Simulation summary

Rb<sub>4</sub>I<sub>3</sub> (rubidium iodide) in I4/mmm, no. 139; r2SCAN+rVV10; net magnetization 0.00 μB/atom
Nb3Mo2Re3 in R32; DFT (r2SCAN); V/N 16.3 A^3/atom
La4Mn3HfO12 in P-1; DFT (PBE); computed minimum direct energy gap 0.53 eV
AcB<sub>6</sub> (actinium boride) in Pm-3m, no. 221, nonmagnetic calculation; DFT (PBE); crystallographic density D<sub>x</sub> 6.53 g/cc; atomisation energy per atom 6.42 eV per atom; total density of states (TDOS) at E<sub>F</sub> 0.11 per eV per atom